First-principles data

Task: estimate the rev-vdW-DF2 result for the (110) surface of HfTiN2 (P4/mmm) (6.6 Å film).
Answer: density of states within about 0.2 eV of the Fermi level 0.435 states/eV per atom

Q: What does PW91 give for GaCa (100) (Cmcm) (5.9-Å-thick slab)?
A: The density of states within about 0.2 eV of the Fermi level is 0.397 states/eV per atom.

Task: estimate the WC result for the (100) surface of BaSrSi4 (I-4m2) (6.7 Å film).
Answer: density of states within about 0.2 eV of the Fermi level 0.404 states/eV per atom

Q: What does DFT-PBE give for ordered InP₀.₅Sb₀.₅ (R3m) (remark: doubtful)?
A: The density of states within about 0.2 eV of the Fermi level is 0.048 states/eV per atom.

Q: What does DFT-PBE give for Sn₂Si₃CGe₄ (010) (Imm2) (7.9-Å-thick slab)?
A: The density of states within about 0.2 eV of the Fermi level is 0.364 states/eV per atom.

Task: estimate the DFT-r2SCAN result for orthorhombic PtSi (Pnma).
Answer: density of states within about 0.2 eV of the Fermi level 0.228 states/eV per atom

Q: What does DFT-PBE give for AlNiRuTi (110) (P4mm) (6.4-Å-thick slab)?
A: The density of states within about 0.2 eV of the Fermi level is 0.479 states/eV per atom.

Task: estimate the DFT-PBEsol result for marcasite-type chromium diantimonide (001) (7.9-Å-thick slab).
Answer: density of states within about 0.2 eV of the Fermi level 0.670 states/eV per atom, spin polarisation near the Fermi level 31.73 % and largest spin moment on one atom 3.418 μB

Q: What does DFT-PBEsol give for palladium (111) (Fm3̄m) (6.7-Å-thick slab)?
A: The density of states within about 0.2 eV of the Fermi level is 2.423 states/eV per atom.

Q: What does DFT-PBE give for C54 titanium disilicide (100) (Fddd) (7.1-Å-thick slab)?
A: The density of states within about 0.2 eV of the Fermi level is 0.636 states/eV per atom.

Q: What does DFT (LDA) give for a sheet of NbSnS2Se2 (Cm) (1 layer)?
A: The density of states within about 0.2 eV of the Fermi level is 0.427 states/eV per atom.

Q: What does DFT (LDA) give for NbSiC₂ (112̄0) (P6₃mc) (8.0-Å-thick slab)?
A: The density of states within about 0.2 eV of the Fermi level is 0.434 states/eV per atom.

Q: What does DFT-r2SCAN give for alpha-elemental gadolinium (remark: doubtful)?
A: The density of states within about 0.2 eV of the Fermi level is 0.614 states/eV per atom and the spin polarisation near the Fermi level is 16.90 %.

Task: estimate the DFT (LDA) result for fluorite-type cobalt disilicide (111) (18.4-Å-thick slab).
Answer: density of states within about 0.2 eV of the Fermi level 0.475 states/eV per atom

Task: estimate the DFT-PBEsol result for AlNb (Cmmm).
Answer: density of states within about 0.2 eV of the Fermi level 0.480 states/eV per atom

Q: What does PBE+D3 give for Sn₂AgLi₂ (001) (I4₁/amd) (5.0-Å-thick slab)?
A: The density of states within about 0.2 eV of the Fermi level is 0.763 states/eV per atom.